DFT results

formula  case  theory  length of the O-Ta bond anchoring it to the surface prior to recoil [Å]  Bader charge on the kicked O atom before the kick [e]  mean Bader charge ⟨q_Ta⟩ of its bonding partners before the recoil [e]
initially bare cubic TaN(100), then modified (N replaced by O: 1.3 per nm²)  recoil ejection of O from the surface, kick along the outward normal to the O atom, which has 1 O-Ta bond to the surface and is outermost, 0.77 nm² cell at 0 K  r²SCAN  1.73  -0.96  2.46